formula  space group  case  theory  result
monoclinic Bi2Ba5O10  Cc  O-site vacancy, lattice site 4a (0.45 0.42 0.37), host decomposition products as atomic reservoirs  r2SCAN with HSE06 band edges  formation energy in the +2 charge state with the Fermi level at the valence band maximum -2.72 eV
AgCuInGaTe4  I-4  interstitial H, in the growth that favours it most  r2SCAN+rVV10 with HSE06 band edges  formation energy in the +1 charge state with the Fermi level at the valence band maximum 1.33 eV; formation energy in the 0 charge state with the Fermi level at the valence band maximum 2.35 eV; formation energy in the -1 charge state with the Fermi level at the valence band maximum 2.47 eV